Task: estimate the MS-PBEl result for Mg₄LaY (space group F4̄3m, no. 216) (ε_biax = -3% in the (110) plane).
Answer: N(E) within ~0.2 eV of EF 0.961 states/eV per atom, elastic strain energy 12.37 meV per atom and average in-plane stress (tensile positive) -2.462 GPa